{"compound": "Ge4MnNi4Si2", "space_group": "I-42m", "method": "PBEsol", "formation energy [eV atom⁻¹]": -0.2}
{"compound": "AgLi2PSe4", "space_group": "I-42m", "method": "PET-OMAD-S (machine-learned potential)", "formation energy [eV atom⁻¹]": -0.5}